Compound & Symmetry & System & Functional & Remark & Result \\
\hline
KLiS & P63/mmc & - & BEEF-vdW & - & enthalpy of formation -1.28 eV per atom \\
In4N3As & P3m1, #156 & - & r²SCAN & - & lattice constant a 3.686 angstrom; c-axis lattice parameter 12.41 angstrom; ρ_calc 6.553 g/cm³; mean NN distance 2.222 angstrom; closest atom–atom distance 2.149 angstrom \\
MgPd3Cu2 & P-3m1, #164 & (10-10) surface, 3.7 Å film & r²SCAN & doubtful: the k-mesh, or the interpolation on it, may be too coarse & work function φ 4.70 eV \\
SnGe12Si3 & Pm, #6 & boron dopant on a germanium site (site 9 of 12), 1 in 24 & GGA-PBEsol & - & theoretical E_gap (HOMO-LUMO) 0.000 eV \\
Ba4OBr6 & P63mc, #186 & strontium dopant on a barium site (10-fold site), 1 in 16 & r²SCAN & - & ΔE_sub 0.36 eV \\
Sc4ZrCu5 & P4/mmm, #123 & - & GGA-PBEsol & - & enthalpy of formation -0.23 eV per atom \\
Pt11Al5 & P2/m & Pd substituting for Pt (site 1 of 7), 1 in 22 & MACE-MPA-0 (machine-learned potential) & - & ΔE_sub 0.09 eV \\
Li6AsSb & P-6m2, #187 & (11-20) surface, 11.2 Å film & BLYP & - & ionization potential 3.64 eV \\
RuNiSi & - & (001) film, about 10 Å thick (on the ordered crystal's own axes), with Ir for the outermost Ni & HISS & - & N(E) within ~0.2 eV of E_F 0.429 states/eV per atom \\
ZnS & P3m1, #156 & arsenic dopant on a zinc site (site 1 of 8), 1 in 24 & r²SCAN & - & ΔE_sub 4.34 eV \\
Ti2V2Si2C & Cm, #8 & - & r²SCAN & doubtful: the cell and its end members may not have kept one structure & excess enthalpy over a mechanical mixture of C2/m Ti2V2C3 and C2/m Ti2V2Si3 99.31 meV atom⁻¹ \\
La3Mn4Sn4 & Immm, #71 & - & GGA-PBEsol & not the ground state & theoretical band gap E_g 0.00 eV \\
In2TeSe & Cm & sheet, 4 layers & r2SCAN+D4 & doubtful & ionization potential 5.35 eV \\
Cr4Al3 & I4/mmm & - & GGA-PBEsol & - & lattice constant a 2.954 angstrom; c-axis lattice parameter 20.15 angstrom \\
La2Pd2Ge & - & thin (100)-oriented layer, about 11 Å thick (on the ordered crystal's own axes) & GGA-PBEsol & - & work function φ 2.80 eV \\
SnTiS2Te2 & Imm2, #44 & - & r²SCAN & - & V/N 28.2 Å3/atom \\